DFT results

Task: estimate the DFT-r2SCAN result for tetragonal La$_2$EuAl$_2$O$_7$ (I4/mmm).
Answer: formation enthalpy -3.50 eV atom⁻¹

Q: What does DFT-r2SCAN give for trigonal Zr$_2$TaC$_3$ (P$\bar{3}$m1)?
A: The formation enthalpy is -0.93 eV atom⁻¹.

Task: estimate the r²SCAN+rVV10 result for trigonal Cd$_3$MnS$_4$ (P3m1).
Answer: formation enthalpy -0.85 eV atom⁻¹

Task: estimate the DFT-r2SCAN result for Nb2Al (I4/mmm).
Answer: formation enthalpy -0.21 eV atom⁻¹

Task: estimate the DFT-r2SCAN result for rhombohedral Na$_3$InCl$_4$ (R3m).
Answer: formation enthalpy -1.73 eV atom⁻¹

Task: estimate the DFT-PBEsol result for rhombohedral Pd$_4$ZnAl$_3$ (R$\bar{3}$m).
Answer: formation enthalpy -0.82 eV atom⁻¹

Task: estimate the r²SCAN+rVV10 result for La4CuTe8 (Pm).
Answer: formation enthalpy -1.48 eV atom⁻¹

Task: estimate the r²SCAN+rVV10 result for orthorhombic LiSrGe$_2$ (Pnma).
Answer: formation enthalpy -0.61 eV atom⁻¹

Q: What does DFT-PBE give for tetragonal Na$_2$SbBr$_4$ (I4/mmm)?
A: The formation enthalpy is -1.05 eV atom⁻¹.

Task: estimate the rev-vdW-DF2 result for rhombohedral PbMgSe$_2$ (R$\bar{3}$m).
Answer: formation enthalpy -0.89 eV atom⁻¹

Q: What does DFT-r2SCAN give for hexagonal ordered BaAuGe$_{0.5}$Si$_{0.5}$ (P$\bar{6}$m2)?
A: The formation enthalpy is -0.69 eV atom⁻¹.

Task: estimate the DFT-HSE06 result for spinel magnesium scandium selenide (Fd$\bar{3}$m).
Answer: formation enthalpy -1.80 eV atom⁻¹

Task: estimate the DFT-r2SCAN result for tetragonal Cr$_2$TcAlSi$_5$ (I4mm).
Answer: formation enthalpy -0.38 eV atom⁻¹

Q: What does DFT-HSE06 give for orthorhombic CuAlSbI (Pmm2)?
A: The formation enthalpy is -0.13 eV atom⁻¹.

Task: estimate the DFT-r2SCAN result for Li2NiP2 (P21/c).
Answer: formation enthalpy -0.70 eV atom⁻¹

Task: estimate the DFT-r2SCAN result for ScRhGeH (P4/nmm).
Answer: formation enthalpy -0.77 eV atom⁻¹

Q: What does DFT-PBEsol give for Li2HfN2 (P-3m1)?
A: The formation enthalpy is -1.27 eV atom⁻¹.

Q: What does DFT-r2SCAN give for TlAlV2O8 (C2/m)?
A: The formation enthalpy is -2.33 eV atom⁻¹.

Task: estimate the r²SCAN+rVV10 result for trigonal tungsten sulfide selenide (P$\bar{3}$m1).
Answer: formation enthalpy -0.75 eV atom⁻¹

Task: estimate the DFT-r2SCAN result for hexagonal CaMgZn$_2$Si$_2$ (P$\bar{6}$m2).
Answer: formation enthalpy -0.25 eV atom⁻¹

Task: estimate the DFT-HSE06 result for monoclinic SrLuInTe$_3$ (C2/m).
Answer: formation enthalpy -1.32 eV atom⁻¹

Q: What does DFT-r2SCAN give for hexagonal LiPt$_2$Be (P$\bar{6}$m2)?
A: The formation enthalpy is -0.59 eV atom⁻¹.

Task: estimate the r²SCAN+rVV10 result for CrSCl (Pmmn).
Answer: formation enthalpy -1.30 eV atom⁻¹

Task: estimate the DFT-PBEsol result for Rh2HfMg (Fm-3m).
Answer: formation enthalpy -0.82 eV atom⁻¹

Task: estimate the DFT-r2SCAN result for Zr2AlC MAX phase (P63/mmc).
Answer: formation enthalpy -0.74 eV atom⁻¹

Task: estimate the r²SCAN+rVV10 result for orthorhombic ZnIBr$_3$ (Fddd).
Answer: formation enthalpy -0.60 eV atom⁻¹

Q: What does DFT-PBE give for rhombohedral BaPd$_3$HgS$_2$ (R$\bar{3}$m)?
A: The formation enthalpy is -0.77 eV atom⁻¹.

Task: estimate the DFT-r2SCAN result for tetragonal Sc$_2$Ni$_2$In (P4/mbm).
Answer: formation enthalpy -0.53 eV atom⁻¹

Task: estimate the DFT-r2SCAN result for trigonal lithium borofluoride (P3$_1$21).
Answer: formation enthalpy -3.17 eV atom⁻¹
Experimentally, LiBF4 (P3121) has a formation enthalpy of -1876 kJ/mol (298 K).

Task: estimate the optB86b-vdW result for monoclinic InC$_2$N$_3$ (Pm).
Answer: formation enthalpy 0.29 eV atom⁻¹

Q: What does r²SCAN+rVV10 give for AgScS2 (P3m1) (no spin)?
A: The formation enthalpy is -1.43 eV atom⁻¹.

Q: What does DFT-r2SCAN give for cubic AgRhS$_2$ (Fd$\bar{3}$m)?
A: The formation enthalpy is -0.34 eV atom⁻¹.